Computed values

## VWTa2P4 (space group P-6m2)
r²SCAN results
density: 10.08 g cm⁻³
average distance from each atom to its closest neighbor: 2.456 Å
unit cell dimension a: 3.258 Å
length of lattice vector c: 12.91 Å
average of the 6 shortest interatomic distances from the V site: 2.406 Å

## BeNa2GeSe3S (space group P1)
r²SCAN results
density: 3.557 g cm⁻³
average distance from each atom to its closest neighbor: 2.345 Å
shortest bond length from Na to its first coordination sphere: 2.755 Å

## MgZnO2 (space group I41/amd)
r²SCAN results
density: 5.311 g cm⁻³
average distance from each atom to its closest neighbor: 2.099 Å
unit cell dimension a: 4.230 Å
length of lattice vector c: 8.505 Å
average of the 6 shortest interatomic distances from the Zn site: 2.130 Å

## GaB4N3P2 (space group Cm)
PBEsol results
density: 3.897 g cm⁻³
average distance from each atom to its closest neighbor: 1.700 Å
unit cell dimension a: 10.54 Å
unit-cell parameter b: 2.654 Å
length of lattice vector c: 7.787 Å
β angle of the conventional unit cell: 121.9 degrees

## GaPtTiSc (space group P4mm)
r²SCAN results
density: 8.929 g cm⁻³
average distance from each atom to its closest neighbor: 2.786 Å
unit cell dimension a: 2.933 Å
length of lattice vector c: 7.732 Å
average of the 12 shortest interatomic distances from the Pt site: 2.848 Å

## In2NP (space group R3m)
r²SCAN results
density: 5.607 g cm⁻³
average distance from each atom to its closest neighbor: 2.293 Å
unit cell dimension a: 3.840 Å
length of lattice vector c: 38.20 Å
d_avg (In site to first-shell neighbours): 2.350 Å

## Mg3CdSeTe3 (space group P3m1)
HSE06 results
density: 4.168 g cm⁻³
average distance from each atom to its closest neighbor: 2.720 Å
unit cell dimension a: 4.510 Å
length of lattice vector c: 14.64 Å
average of the 4 shortest interatomic distances from the Cd site: 2.815 Å

## InScY (space group P4/nmm)
r²SCAN results
density: 5.090 g cm⁻³
average distance from each atom to its closest neighbor: 3.121 Å
unit cell dimension a: 4.443 Å
length of lattice vector c: 8.218 Å
average of the 9 shortest interatomic distances from the Y site: 3.409 Å